Calculated properties

compound & case & functional & remark & result \\
\hline
bare Mo(110) & ordered monolayer of the phosphonic acid C4H11O3P (R-PO(OH)2 → RPO3* + H2, R = butyl), 3.58 molecules per nm², 1 per cell & r²SCAN+rVV10 on rev-vdW-DF2 geometries & not checked against measurements & average reaction energy per adsorbate (uncoated surface and gas as reference, negative = favourable) -3.80 eV; surface work function prior to functionalisation 4.76 eV \\
bare Cu(111) & ordered monolayer of the carboxylic acid C7H6O2 (R-COOH → RCOO* + ½ H2, R = phenyl), 3.64 molecules per nm², 1 per cell & BEEF-vdW on rev-vdW-DF2 geometries & not checked against measurements & average reaction energy per adsorbate (uncoated surface and gas as reference, negative = favourable) -0.67 eV; surface work function prior to functionalisation 4.98 eV \\
bare (0001)-oriented α-Al$_2$O$_3$ substrate & ordered monolayer of the thiol C6H6S (R-SH → RS* + H*, R = phenyl, H* on a surface anion), 2.56 molecules per nm², 1 per cell & optB88-vdW on rev-vdW-DF2 geometries & not checked against measurements & average reaction energy per adsorbate (uncoated surface and gas as reference, negative = favourable) -2.40 eV \\
clean Ta(110) & ordered monolayer of the phosphonic acid C8H19O3P (R-PO(OH)2 → RPO3H* + ½ H2, R = octyl), 4.35 molecules per nm², 1 per cell & r²SCAN+rVV10 on rev-vdW-DF2 geometries & not checked against measurements & average reaction energy per adsorbate (uncoated surface and gas as reference, negative = favourable) -3.87 eV; surface work function prior to functionalisation 5.01 eV \\